We ran r2SCAN+rVV10 on a surface Al atom (bonded to 3 N, and to N of the adsorbate; 0.2 Å above the adsorbate-free surface's top heavy atom) beside the adsorbed product of the step SiH3(NiPr2) → SiH3* + NiPr2* on pristine AlN (10-10) facet (adsorption density 1.08 nm⁻²) (remark: the product may have lower forms) and found that its shortest Al-N bond distance is 1.88 Å, its Al-N bond length (max) is 1.96 Å and its Al–N(ads) bond length is 1.91 Å.